crystal & space group & case & functional & result \\
\hline
monoclinic Y$_4$C$_2$Te & P2$_1$/m & I on the Te site, 1/4 substitution & r2SCAN+SOC & density of states N(E) averaged over approximately E$_F$ ± 0.4 eV 0.462 states/eV per atom \\
Nb2VPd9 & P4/mmm & Ti substituting for Nb, 1 in 4 & GGA-PBEsol & density of states N(E) averaged over approximately E$_F$ ± 0.4 eV 0.863 states/eV per atom; spin polarisation of the electronic states near the Fermi level 51.39 %; net magnetic moment of the simulation cell (spin only) 5.381 μ_B; maximum local spin moment 2.053 μ_B \\
tetragonal CaSn$_2$Sb (calcium tin antimonide) & P4/mmm & neutral Sb-on-Sn antisite, 32-atom simulation cell & r²SCAN & density of states N(E) averaged over approximately E$_F$ ± 0.4 eV 0.467 states/eV per atom \\
Ba2MnZn2As2O2 & I4/mmm & neutral As vacancy, 36-atom cell & HSE & density of states N(E) averaged over approximately E$_F$ ± 0.4 eV 0.100 states/eV per atom; net magnetic moment of the simulation cell (spin only) 17.94 μ_B; maximum local spin moment 4.312 μ_B \\